Calculated properties

Within HSE03, Br substituting for Te (site 4 of 4) in In5Ga3Te4Se4 [Pm] (1 in 8) (remark: doubtful) is found to have a calculated largest spacing between adjacent energy levels near the Fermi level of 0.538 eV, a net spin magnetization integrated over the cell of 0.000 Bohr magnetons and a highest spin moment of any atom of 0.000 Bohr magnetons.
Within r²SCAN+rVV10, Pd on the Au site (Pd(Au)) in Au2In [I4/mmm] (substitution level 1/18) is found to have a density of electronic states g(E) within roughly 0.4 eV on either side of the Fermi level of 0.311 states/eV per atom.
Ag3Pt2 [R-3m] was studied in HSE12s, where its calculated bandgap energy equals 0.0 eV.
Within r2SCAN, Zr on the Sc site (Zr(Sc)) in Cl5Cs2Sc [P4/mmm] (substitution level 1/4) is found to have an a-axis lattice constant of 7.505 Å, a unit-cell parameter c of 5.054 Å, a mean distance between the dopant and its 6 nearest neighbours of 2.526 Å and an atomic volume change ΔΩ/Ω_0 of 0.317 %.
Within GW (G0W0 from r²SCAN), a neutral missing In atom (v(In)) (site 1 of 2) in Al3GaIn2N6 [R3] (cell size N_atoms = 48) is found to have a calculated largest spacing between adjacent energy levels near the Fermi level of 1.129 eV and a calculated energy gap between occupied and unoccupied states of 1.113 eV.
Sn on the Pt site (Sn(Pt)) in PtSi2 [Pnnm] (substitution level 1/8) was studied in PBEsol, where its density of electronic states g(E) within roughly 0.4 eV on either side of the Fermi level equals 0.270 states/eV per atom.
B6C3La2Pu [R-3m] was studied in LDA (remark: not the ground state), where its net magnetization equals 0.4 μ_B/atom.
Within r2SCAN, the (100) surface of LaCoNiP2 [I-4m2] (5.7 Å film) is found to have an E_surf of 1.5 J m-2.
Within HSE06, Np2TaRh9 [P-3m1] (remark: doubtful) is found to have a V/N of 16 Å³ per atom.
L12 Ir3Nb was studied in BEEF-vdW, where its density of electronic states g(E) within roughly 0.4 eV on either side of the Fermi level equals 0.451 states/eV per atom.
F3Li2Rb [I4/mmm] was studied in PET-MAD-S 1.6 (machine-learned potential), where its VRH shear modulus G equals 21.29 GPa, its Young's modulus E in the Hill approximation equals 56.08 GPa, its C11 equals 82.10 GPa, its C12 equals 76.75 GPa, its C13 equals 14.18 GPa and its C33 equals 94.51 GPa.
Ni3RuSi4 [R3] was studied in r2SCAN, where its density of electronic states g(E) within roughly 0.4 eV on either side of the Fermi level equals 0.284 states/eV per atom.
Bi substituting for Sn in Zr5BSn3 [P63/mcm] (1 in 12) was studied in r2SCAN, where its substitutional energy equals 0.3 eV.
Within r2SCAN, a neutral Ca-on-Zn antisite defect (Ca(Zn)) in CaNiSrZn [R3m] (cell size N_atoms = 28) is found to have a density of electronic states g(E) within roughly 0.4 eV on either side of the Fermi level of 0.654 states/eV per atom.
Ag on the Ti site (Ag(Ti)) in D022 titanium trialuminide (substitution level 1/16) was studied in PBEsol, where its substitutional energy equals 1.8 eV.
The (110) surface of Ir8Cu [I4/mmm] (22.9 Å film) was studied in PBEsol, where its E_surf equals 3.3 J m-2.